DFT results

When one Y atom on unsupported 1T-PtSe₂ monolayer with one missing Pt atom is calculated with r²SCAN+rVV10 (remark: this method missed its lab check; may not be converged; the atom pulls one of the sheet's from its place), the E_TS (through-sheet penetration, free atom = 0) is -5.36 eV, the formation energy of the pass-through transition state, referenced to bulk Y is -1.03 eV and the energy of the penetration transition state referenced to the adatom on the pristine sheet is -0.78 eV.

We ran rev-vdW-DF2 on r²SCAN+rVV10 geometries on Cr/1T-TiS₂ monolayer with one upper-face S monovacancy (one Cr atom, no substrate) (remark: the same calculation in r2SCAN+rVV10 missed its lab check) and found that its E_TS (through-sheet penetration, free atom = 0) is -1.65 eV and its energy of the penetration transition state referenced to the adatom on the pristine sheet is 1.82 eV.

When Ru (single atom) / free-standing pristine 1L GaS is calculated with r²SCAN+rVV10 (remark: this method missed its lab check; the highest hop lies on one face, not in the crossing), the E_TS (through-sheet penetration, free atom = 0) is -1.46 eV and the formation energy of the pass-through transition state, referenced to bulk Ru is 5.21 eV.

We ran HSE06+rVV10 on r²SCAN+rVV10 geometries on single Rh atom on freestanding pristine monolayer 1T-PtS₂ (remark: the same calculation in r2SCAN+rVV10 missed its lab check; may not be converged) and found that its E_TS (through-sheet penetration, free atom = 0) is 0.17 eV.

We ran RPBE on r²SCAN+rVV10 geometries on single Ca atom on freestanding pristine monolayer 1T-HfS₂ (remark: the same calculation in r2SCAN+rVV10 missed its lab check; may not be converged) and found that its E_TS (through-sheet penetration, free atom = 0) is 1.91 eV.

We ran r²SCAN+rVV10 on one Mo atom on free-standing monolayer 1H-MoSe2 with one Se vacancy in the upper face (remark: this method missed its lab check; the top is a crossing of two electronic states) and found that its E_TS (through-sheet penetration, free atom = 0) is -0.83 eV, its formation energy of the pass-through transition state, referenced to bulk Mo is 5.16 eV and its energy of the penetration transition state referenced to the adatom on the pristine sheet is 0.13 eV.

We ran r²SCAN+rVV10 on one bromine atom on free-standing single-layer hexagonal BN containing a single boron vacancy (remark: r2SCAN+rVV10 missed the one such barrier measured) and found that its relative energy ΔE at the permeation TS (vs. free atom) is 0.53 eV, its energy relative to ½ Br2 (at the transition state for passing through) is 1.68 eV and its energy relative to an adatom on the pristine sheet (at the transition state for passing through) is 1.05 eV.

We ran rev-vdW-DF2 on r²SCAN+rVV10 geometries on single In atom on freestanding pristine monolayer 1T-HfSe₂ (remark: the same calculation in r2SCAN+rVV10 missed its lab check; may not be converged) and found that its E_TS (through-sheet penetration, free atom = 0) is 2.21 eV.

We ran HSE06+rVV10 on r²SCAN+rVV10 geometries on a single Re adatom on freestanding graphene with a divacancy passivated by 4 H atoms, one per edge atom (remark: the same calculation in r2SCAN+rVV10 missed its lab check; a second code binds it more weakly; the highest hop lies on one face, not in the crossing) and found that its E_TS (through-sheet penetration, free atom = 0) is -0.31 eV.

When single K atom on freestanding 1H-NbS₂ monolayer with an S divacancy formed by removing the top and bottom S atoms of one column is calculated with rev-vdW-DF2 (remark: the same calculation in r2SCAN+rVV10 missed its lab check), the E_TS (through-sheet penetration, free atom = 0) is 0.77 eV, the formation energy of the pass-through transition state, referenced to bulk K is 1.60 eV and the energy of the penetration transition state referenced to the adatom on the pristine sheet is 4.34 eV.

We ran r²SCAN+rVV10 on one cadmium atom on a free-standing graphene sheet with a four-atom vacancy (a carbon atom and its three bonded neighbours removed) (remark: this method missed its lab check; the saddle is unconfirmed) and found that its E_TS (through-sheet penetration, free atom = 0) is 1.02 eV, its formation energy of the pass-through transition state, referenced to bulk Cd is 2.34 eV and its energy of the penetration transition state referenced to the adatom on the pristine sheet is 1.19 eV.

We ran r²SCAN+rVV10 on Sb single atom on suspended monolayer h-BN containing a four-atom vacancy cluster (N + 3 nearest neighbours) (remark: this method missed its lab check; the top is a crossing of two electronic states) and found that its E_TS (through-sheet penetration, free atom = 0) is -6.80 eV, its formation energy of the pass-through transition state, referenced to bulk Sb is -4.01 eV and its energy of the penetration transition state referenced to the adatom on the pristine sheet is -6.64 eV.